Calculated properties

amorphous oxide with a metal composition of In:Ga:Zn = 1:2:1, interstitial H (charge 0; as H on metal; nearest metals Zn at 1.7 Å, Ga at 2.3 Å, Ga at 2.6 Å, Ga at 2.9 Å and Ga at 3.0 Å) by DFT-HSE06 (remark: not checked against measurements; a learned potential made the glass) → energy relative to the average of the two neighboring charge states, positive if this configuration is never stable, with only the hydride counted at -1 2.12 eV
amorphous oxide with a metal composition of In:Ga:Zn = 1:1:2, O vacancy with one H 3.1 Å away (charge 0; as H on metal; the missing O was bonded to 2 Ga and 1 Zn; the metals nearest to the vacant site are In at 1.9 Å, Zn at 2.2 Å, Ga at 2.7 Å, In at 3.0 Å and Ga at 3.1 Å) by DFT-HSE06 (remark: not checked against measurements; a learned potential made the glass; it may ionize in a larger cell) → relative energy E$_{rel}$ (zero at the mean of the two neighboring charge states, positive for a never-stable form) 0.40 eV
amorphous oxide with a metal composition of In:Ga:Zn = 1:4:1, O vacancy holding one H (charge 0; as H on metal; the missing O was bonded to 3 Ga and 1 Zn; nearest metals Ga at 1.7 Å, Ga at 1.9 Å, Ga at 2.5 Å, Zn at 2.7 Å and Ga at 3.6 Å) by DFT-HSE06 (remark: not checked against measurements; a learned potential made the glass; it may ionize in a larger cell) → relative energy E$_{rel}$ (zero at the mean of the two neighboring charge states, positive for a never-stable form) 1.18 eV
amorphous Ga-Zn oxide (Ga:Zn = 1:5), O vacancy holding one H (charge 0; as H on metal; the missing O was bonded to 2 Ga and 1 Zn; nearest metals Ga at 1.7 Å, Zn at 2.0 Å, Ga at 2.9 Å, Zn at 3.0 Å and Zn at 3.3 Å) by DFT-HSE06 (remark: not checked against measurements; a learned potential made the glass; it may ionize in a larger cell) → relative energy E$_{rel}$ (zero at the mean of the two neighboring charge states, positive for a never-stable form) 0.48 eV
melt-quenched amorphous InGaZnO$_4$ (quench rate 270 K/ps), O vacancy holding one H (charge 0; as H on metal; the missing O was bonded to 2 In and 1 Ga; nearest metals Ga at 1.9 Å, In at 2.3 Å, Zn at 2.7 Å, In at 2.7 Å and In at 3.6 Å) by DFT-HSE06 (remark: not checked against measurements; a learned potential made the glass; it may ionize in a larger cell) → relative energy E$_{rel}$ (zero at the mean of the two neighboring charge states, positive for a never-stable form) 1.03 eV
amorphous oxide of Ga and Zn in the atomic ratio 1:1, interstitial H (charge 0; as H on metal; nearest metals Zn at 1.7 Å, Zn at 2.0 Å, Ga at 3.0 Å, Ga at 3.1 Å and Ga at 3.1 Å) by DFT-HSE06 (remark: not checked against measurements; a learned potential made the glass) → energy relative to the average of the two neighboring charge states, positive if this configuration is never stable, with only the hydride counted at -1 2.01 eV